Simulation summary

the oxidative addition reaction Ru(CH$_{2}$CHCH$_{2}$)$_{2}$ + SiH$_{2}$Cl$_{2}$ → Ru(CH$_{2}$CHCH$_{2}$)$_{2}$(SiH$_{2}$Cl)Cl in the gas phase was studied in ωB97X-D3(BJ), where its transition-state entropy at 298 K and 1 bar (relative to the separated reactants, singlet path, step 2 of 2) equals -198.0 J/(mol K) and its zero-point contribution to the transition-state enthalpy (relative to the separated reactants, singlet path, step 2 of 2) equals 11.3 kJ/mol.
N diffusion along the coincidence interface of W(001) with TiN(001) (surface cell ratio 8:9, misorientation 45°, ε1 = -0.2% and ε2 = -0.2% in TiN) was studied in GGA-PBEsol (remark: the same calculation in r2SCAN missed its lab check; an idealized interface; metastable, as the host can rebuild around the defect), where its energy of the substitutional N above the most stable state of N there equals 1.09 eV.